We ran PET-OMAD-S (machine-learned potential) on WMo3P6Sb2 [Cm] and found that its bulk modulus is 166 GPa.